Computed values

crystal  space group  case  functional  remark  result
InGaZnO4  P2/m  interstitial N, with its cations ordered, net spin 0 μB at charge +3 and 1 μB at charge +2  HISS  an unsure charge correction; such values missed their lab check  ΔE_rel at q = +3, initial geometry q = +2 1.55 eV; Huang–Rhys factor in charge state +3, starting from the geometry of charge state +2 46; 1D effective phonon energy ħΩ, charge +3, +3/+2 CCD 31 meV; ΔE_rel at q = +2, initial geometry q = +3 1.64 eV; Huang–Rhys factor in charge state +2, starting from the geometry of charge state +3 49; 1D effective phonon energy ħΩ, charge +2, +3/+2 CCD 31 meV
gas-phase reaction BeF2 → BeF + F  -  -  PBE0-D3(BJ)  not checked against measurements  bond dissociation energy at 298 K (as an enthalpy) 669.0 kJ mol⁻¹; reaction entropy at 298 K and 1 bar 137 J/(mol K)
CsCl-type ruthenium aluminide  -  Ta-on-Ru substitution  PBEsol  not checked against measurements  hydrostatic strain-induced shift in formation energy at ΔV/V = -1.5% 143 meV; hydrostatic strain-induced shift in formation energy at ΔV/V = +1.5% -140 meV; ΔE_f at -2% biaxial strain in the (001) plane 189 meV; ΔE_f at +2% biaxial strain in the (001) plane -202 meV; formation energy change ΔE_form (uniaxial stress ∥ [100], -1% strain) 32 meV; formation energy change ΔE_form (uniaxial stress ∥ [100], +1% strain) -35 meV
hydroxylated monoclinic HfO2(-111), with 2.3 terminal OH and 2.3 bridging OH per nm²  -  surface O atom (bonded to Hf, and to Mo of the adsorbate; accepting an H bond from O; 0.1 Å above the adsorbate-free surface's top heavy atom) beside the adsorbed product of the step O-MoO2Cl* + H2O → O-MoO2(OH)* + HCl (earlier: MoO2Cl2 binds at O-H and loses Cl as HCl), coverage 0.76 per nm²  r²SCAN+rVV10  the product may have lower forms  length of the O–Hf bond 2.20 Å; oxygen–molybdenum bond distance to the adsorbate 1.79 Å; acceptor···H separation in the H bond accepted from O–H 2.08 Å
beta-Si3N4  P63/m  Ge on Si's site next to P on Si's site, charge +1, C1 symmetry  HSE06 at r²SCAN's lattice  -  average distance between the defect P atom and 4 neighboring N atoms 1.655 Å
the gas-phase reaction Ti(MeCp)(NMe2)3 → Ti(MeCp)H(NMe2)2 + MeN=CH2  -  -  ωB97M-V//PBE0-D3(BJ)  not checked against measurements  one-step enthalpic barrier at 298 K 208.6 kJ mol⁻¹; ΔG‡ (298 K, 1 bar), one step 216 kJ mol⁻¹; ΔG‡ (500 K, 1 bar), one step 220 kJ mol⁻¹; ΔG‡ (700 K, 1 bar), one step 223 kJ mol⁻¹
SiCl2(CH3)2 adsorbed on Ru(0001)  -  -  rev-vdW-DF2  this method missed its lab check  ΔE_ads (negative for stable adsorption) -0.71 eV; ΔE_f [CH4(g)/SiH4(g)/HCl(g)/H2(g) reference] -2.14 eV
bare Cu(100)  -  ordered monolayer of the carboxylic acid C11H5F17O2 (R-COOH → RCOO* + ½ H2, R = 1H,1H,2H,2H-perfluorodecyl), 2.25 molecules per nm², 1 per cell  rev-vdW-DF2  this kind of calculation missed its lab check  monolayer height, measured from the uncoated surface's highest atom to the molecules' highest atom with H omitted 10.8 Å
SiO2 on (110)-oriented Si0.75Ge0.25 strained to match the silicon lattice  -  model's 30 Si atoms bonded to four O in the amorphous SiO2 in a stack  PBEsol on HSE06 geometries  atoms' shifts narrowly missed their lab check; one small model of the interface; the frozen core made Si's shifts 12% too large in test molecules; includes this model's interface dipole  mean Si 2p chemical shift (initial state) from the average binding energy in the bulk-like Si0.75Ge0.25 region 1.24 eV; initial-state Si 2p XPS shift (minimum, referenced to the average peak position inside the Si0.75Ge0.25) 0.99 eV; maximum Si 2p BE shift in the initial-state approximation, referenced to the mean BE inside the Si0.75Ge0.25 1.59 eV
oxygen interstitial defect in a-In-Ga-O, In/Ga = 1/1  -  at a site where it rests at charge 0 as a peroxide ion, with O bonded to Ga at 1.97 Å, In at 2.23 Å, In at 2.53 Å, and O bonded to Ga at 1.85 Å, In at 2.34 Å  HSE06 (relaxed in HSE06)  a learned potential made the glass; not checked against measurements, and a related check on crystals missed; one site in one model  acceptor level (0/−1) below E_c 0.56 eV; double acceptor level (−1/−2) below E_c 1.76 eV; transition level (0/−2) above E_v 1.49 eV; acceptor level (0/−1) above E_v 2.09 eV; double acceptor level (−1/−2) above E_v 0.89 eV
the second transition state in the aqueous cleavage of the Y-O bond of YF2(H2O)-OY(OH)2(H2O) (a cluster model of Y2O3) by HF with H3O⁺  -  3 further explicit waters, etchant at 1 mol/L, its parts already together, a path on which the metal first binds the new group; at this point: Y-O breaks  ωB97M-V/SMD//B3LYP-D4  -  Wiberg bond index of the Y–O bond to the leaving group 0.08; IAO partial charge of the central Y 1.59 e; IAO charge on the leaving O -0.85 e
thermal ALD of IrAl on Al/Ir-terminated IrAl(110) from Ir(Me-amd)(CO)2, then Al(CH3CH(CH2)CH3)3  -  doses: 10 Pa for 2 s then 100 Pa for 10 s, with 5 s purges, Me-amd: N,N'-dimethylacetamidinate  a mean-field microkinetic model on r²SCAN+rVV10//rev-vdW-DF2 (worse than guessing on published processes)  this model missed its lab check; growth from the precursor alone may be false; the precursor already loosens a ligand as it lands; the model has no sink for the precursor's carbon, so any that stays limits growth; no growth of IrAl, with solid C favoured; that may be false, as this functional puts deposition too far uphill; not yet steady  net Al loading per cycle at T = 100 °C 0.00 atoms/nm²; net Ir loading per cycle at T = 100 °C 0.019 atoms/nm²
4H-silicon carbide  P63mc  Co-on-Si substitution, ground-state structure at each charge state q  r2SCAN  the spin is unsure; not checked against measurements  double acceptor level (−1/−2) above E_v 1.66 eV; shift per unit pressure of the (-1/-2) defect level measured from the valence band edge, E_T − E_V 7 meV/GPa; d(E_C − E_T)/dp, -1/-2 level -4 meV/GPa
Cu3Au-type Mg3In  -  -  RPBE  -  unit-cell parameter a 4.5558 Å
first transition state in the aqueous cleavage of the Si-Si bond of SiH2F-SiH3 (a cluster model of silicon) by HF  -  3 further explicit waters, etchant at 1 mol/L, associative path; at this point: Si-F forms  ωB97M-V/SMD//B3LYP-D4  -  Wiberg bond order (WBO) of the silicon–silicon bond to the leaving group 0.98; IAO partial charge of the central Si 0.91 e; IAO charge on the leaving Si 0.36 e; Wiberg index for the partially formed Si-F bond 0.13
polar orthorhombic (Pca21) Hf0.5Zr0.5O2 with Be on 3.12% of the cation sites and compensating vacancies on 1.56% of the O sites  -  (001) film at +2% biaxial strain, one quasi-random Zr16Hf15BeO63 cell, single domain, axis 1 the long one and 3 along the polarization as counted from fluorite  r2SCAN  not checked against measurements  elastic tensor component C44 79 GPa; elastic tensor component C55 54 GPa; elastic tensor component C66 89 GPa
F/Si(100)-(2×1) at 1 ML coverage (one F on each dimerized Si)  -  band of the Si-F stretch of F bonded to Si (8 modes per cell), 1.2 nm² surface cell  PBEsol  not checked against measurements  infrared intensity I_⊥ (per cell, field perpendicular to the surface plane) 250 km/mol
second transition structure along the aqueous reaction pathway for F⁻-mediated Zr–O scission in ZrO2 modeled as a Zr(OH)3-OZr(OH)3 cluster  -  3 further explicit waters, etchant at 1 mol/L, a path on which the metal first binds the new group; at this point: Zr-O breaks  ωB97M-V/SMD//B3LYP-D4  -  Wiberg bond index of the Zr–O bond to the leaving group 0.05; IAO partial charge of the central Zr 1.76 e; IAO charge on the leaving O -0.87 e
titanium vacancy on the Si/Ti-terminated (010) face of TiSi in the FeB structure  -  unreconstructed  RPBE  the same calculation in r2SCAN missed its lab check on pure metals' adatoms; uses lower magnetic states in which it wasn't relaxed; this ideal face wouldn't be stable in equilibrium  migration barrier along [001] 1.63 eV; Arrhenius activation energy for diffusion (formation + migration) in direction [001], stoichiometric material at 300 °C 2.06 eV; migration energy perpendicular to [001] 1.59 eV; activation energy for diffusion perpendicular to [001] (formation + migration), stoichiometric crystal at 300 °C 2.02 eV
one Sb atom on free-standing monolayer 1H-WSe2 with one W vacancy  -  where it lands from above  r²SCAN+rVV10  this method missed its lab check  vertical displacement from the sheet midplane, upward positive 2.74 Å
paired Sc_Al and V_N at the 180° DW on (10-10) in wz-AlN  -  IDB*-type inversion domain wall (zigzag), defect in the +1 charge state at (0.333, 0.667, 0) and (0.333, 0.667, 0.5) of the non-polar reference cell, areal defect density 1/93 Å⁻², flat-wall migration  r²SCAN on r²SCAN+rVV10 geometries  not checked against measurements  pristine-wall migration barrier for the same area of wall 3.110 eV
dissociative electron ionisation of an isolated ZrOF2 molecule giving neutral ZrF2, O⁺ and 2 outgoing electrons  -  -  B2GP-PLYP-D3(BJ)//ωB97X-D3(BJ)  not checked against measurements; a ground state's spin is unsure  thermochemical threshold at 0 K 21.24 eV
wurtzite Al0.67Sc0.33N alloyed with Ca and Si at 4.17% and 4.17% of the cation sites, respectively  -  cell and ions relaxed to zero stress, single Al28Sc16Si2Ca2N48 SQS cell  LDA  the same calculation in r2SCAN+rVV10 missed its lab check  ε_∞,⊥ 5.43; high-frequency dielectric constant parallel to the c axis 5.69
non-crystalline In–Ga–Zn oxide with [In]:[Ga]:[Zn] = 3:1:1  -  O atom (bonded to 2 In and 1 Zn at 1.88 to 2.09 Å), defect-free, melt-quenched sample 2  LAK on r²SCAN geometries  such values missed their lab check; a learned potential made the glass  ¹⁷O NMR quadrupolar coupling parameter C_Q 5.05 MHz